First-principles data

LDA predicts that tetragonal Ru2HfSi [P4/mmm, tetragonal] (remark: doubtful: the cell and its end members may not have kept one structure) has a ΔE_mix vs. Pm-3m RuSi and Pm-3m RuHf of -21.51 meV/atom.